Calculated properties

Ba3Cl2In2O5 in #139
functional: HSE
calculated minimum direct band gap: 3.86 eV
calculated fundamental gap including spin–orbit effects: 2.92 eV